Simulation summary

| formula | system | functional | remark | result |
|---|---|---|---|---|
| N vacancy with 2 H atoms added near the interface between Al<sub>2</sub>O<sub>3</sub> and GaN(0001) | 0.9 Å inside GaN from interface 2, Al<sub>2</sub>O<sub>3</sub>/GaN on the (000-1) N face | HISS | one site in one model; not checked against measurements | passivation reaction energy relative to H<sub>2</sub> molecules, with the Fermi level at GaN midgap (negative if exothermic) -0.80 eV |
| an O vacancy with added H near the interface of amorphous SiO2 on amorphous InGaZnO4 | 1.5 Å into the amorphous SiO2 from interface 2 | HISS | one site in one model; includes a wider rearrangement of the stack; an unsure charge correction; the passivant doesn't stay bonded at the defect; not checked against measurements | reaction energy of passivation with H<sub>2</sub> as the atomic reservoir, E<sub>F</sub> at midgap of amorphous InGaZnO<sub>4</sub> (negative if exothermic) -2.20 eV |
| O dangling bond (backed by one Si) with added H near the interface of SiO2 on Si(001) under 1.5% biaxial tension | a-SiO<sub>2</sub> side of interface 1, d = 5.4 Å | HSE06 | one site in one model; a lower structure may be missing; this method missed its lab check | energy change on passivation, with atoms exchanged with H<sub>2</sub> molecules and the Fermi level at the centre of the silicon band gap (negative if energy is released) -2.50 eV |
| V_N–2H complex near the interface of Si<sub>3</sub>N<sub>4</sub> on the polar GaN faces | 6.0 Å inside GaN from interface 2, Si<sub>3</sub>N<sub>4</sub>/GaN on the (000-1) N face | r2SCAN | one site in one model; its depth differs with its charge; not checked against measurements | passivation reaction energy relative to H<sub>2</sub> molecules, with the Fermi level at GaN midgap (negative if exothermic) 0.33 eV |